Formula & Space group & Case & observed & Method & Remark & Formation energy [eV atom⁻¹] \\
\hline
trigonal Re2 S7 Se1 W2 & #156 & - & - & optB88-vdW & doubtful: it includes the strain energy of another functional's geometry & -0.64 \\
Ag4Ga7Al & Amm2 & - & - & PET-OMat-S (machine-learned potential) & - & 0.01 \\
rhombohedral Fe3 In1 O6 & #146 & - & - & DFT-PBEsol & - & -1.31 \\
trigonal C3 Si2 Ta1 & #156 & - & - & optB88-vdW & doubtful: it includes the strain energy of another functional's geometry & -0.11 \\
LiLaHfTiO6 & F-43m & - & - & DFT (r2SCAN) & - & -3.38 \\
tetragonal O6 Pb2 Sn1 Ti1 & #123 & - & - & DFT-PBE & - & -1.82 \\
S1 Se1 Zr1 & - & freestanding sheet & - & r2SCAN+rVV10 & doubtful: it includes the strain energy of another functional's geometry & -1.65 \\
monoclinic Cd1 Mg3 Te6 Zn2 & #6 & - & - & DFT-PBE & - & -0.65 \\
cubic As4 Ge3 & #227 & - & - & SevenNet-0 (machine-learned potential) & - & 0.09 \\
cubic TiO$_{2}$ & #225 & - & TiO2 (TiO2 type): formation enthalpy -945 kJ/mol & DFT (LDA) & doubtful: it includes the strain energy of another functional's geometry & -3.21 \\
rhombohedral Cl2 P2 Sc1 Ta1 & #166 & - & - & PET-OMat-S (machine-learned potential) & - & -0.54 \\
tetragonal Ba1 Nb1 O6 Pb1 Zr1 & #99 & - & - & DFT (r2SCAN) & doubtful: it includes the strain energy of another functional's geometry & -2.86 \\
cubic In3 Mg1 & #221 & - & - & DFT-PBEsol & - & -0.07 \\
tetragonal Cl1 Mg1 Ni1 P1 & #119 & - & - & DFT (r2SCAN) & doubtful: it includes the strain energy of another functional's geometry & -0.55 \\
S1 Se1 Sn1 & - & freestanding sheet & - & DFT (LDA) & - & -0.35 \\
rhombohedral Ag1 Li1 Ni3 O8 Sn1 & #160 & - & - & DFT-PBEsol & - & -1.07 \\
hexagonal Au2 In1 & #194 & - & - & DFT (LDA) & doubtful: it includes the strain energy of another functional's geometry & -0.06 \\
YAl4N5 & I4/mmm & - & - & DFT-PBEsol & - & -1.19 \\
hexagonal Al2 N1 P1 & #187 & - & - & rev-vdW-DF2 & - & 0.06 \\
monoclinic Li2 Mn1 Ni2 O6 & #5 & - & - & PBE+U & - & -1.61 \\
orthorhombic Hf1 O4 W1 & #47 & - & - & LAK & doubtful: it includes the strain energy of another functional's geometry & -2.84 \\
Hf1 S6 Ti1 & - & freestanding sheet & - & rSCAN & doubtful: it includes the strain energy of another functional's geometry & -1.26 \\
RuFeS4 & P2/m & - & - & DFT-PBE & doubtful: it includes the strain energy of another functional's geometry & -0.50 \\
hexagonal Cd1 O2 Zn1 & #186 & - & - & MACE-MPA-0+D3(BJ) (machine-learned potential) & - & -1.32 \\